DFT results

KZnSb (space group P-6m2) (gap: HSE06, wavelength: 589, thickness: 500) was studied in PBE with spin-orbit coupling, by independent particles and with the shift to HSE06's gap, where absorption reaches 1 per μm (remark: by direct transitions alone, 0.19 eV above the indirect gap), where its absorption onset (α = 1 μm⁻¹) with SOC equals 1.24 eV.